DFT results

1. hexagonal AgPr2Si3 [P6/mmm]: r2SCAN meta-GGA density 6.00 g cm⁻³, formation energy ΔEcp relative to the most competing phases -37 meV per atom, electronic density of states at the Fermi level N(EF) 0.34 per eV per atom
2. orthorhombic Sn7Ti3O20 [Cmmm]: r2SCAN meta-GGA calculated smallest valence-to-conduction band separation at the same k-point 2.37 eV